Calculated properties

Ru$_{12}$Tl$_{12}$O$_{41}$ in No. 44 by DFT (r2SCAN) -> ΔE for O$_{2}$ release 1.34 eV per molecule, weight fraction released as O$_{2}$ in the first step 0.2 %
Dy5Os2O12 in C2/m by DFT (r2SCAN) (remark: the crystal is unstable) -> ΔE for O$_{2}$ release 2.90 eV per molecule